Q: What does r2SCAN give for Al on Zn's site next to Mg on Zn's site in InGaZnO4 in P2/m (Ga and Zn ordered in rows, charge +1, atom: Mg with 5 O at 1.96 to 2.19 Å, part of the defect)?
A: The QTAIM atomic charge of Mg in the ground state is 1.68 e.